Computed values

[r2SCAN] tetragonal FePdPt2 in No. 123: magnetization = 0.83 T, P(EF) = -38 %
[r2SCAN] hexagonal HfCr6P4 in No. 187: magnetization = 0.055 T, P(EF) = -12 %